Computed values

crystal, symmetry, case, method, remark, result
BaSnHf2O6, P4/mmm, -, PBE, doubtful, hole conductivity effective mass (directional harmonic mean) 0.861 m0
MgZnSe2, Cm, +2.4% uniaxial strain along [001], PBEsol, -, hole conductivity effective mass (directional harmonic mean) 0.350 m0; energy difference ΔE with respect to the unstrained lattice 2.327 meV per atom; uniaxial tensile stress (negative in compression) 1.340 GPa
C2GePb, #115, -, r²SCAN, -, hole conductivity effective mass (directional harmonic mean) 0.132 m0
Ge3N8Si3, #174, -, r2SCAN+rVV10, doubtful, hole conductivity effective mass (directional harmonic mean) 4.411 m0